Calculated properties

At the PET-MAD-S 1.6 (machine-learned potential) level, CuAu-ordered Ga<sub>2</sub>SbAs (No. 115) (shear strain of +1.12% between the [110] and [001] directions) shows an E<sub>strain</sub> of 0.419 meV/atom and a shear stress σ<sub>s</sub> of 0.486 GPa.
According to PET-MAD-S 1.6 (machine-learned potential), monoclinic TiWO<sub>5</sub> (No. 9) ((100) plane strained biaxially by +1.6%) has an E<sub>strain</sub> of 3.980 meV/atom and an average in-plane stress (tensile positive) of 3.409 GPa.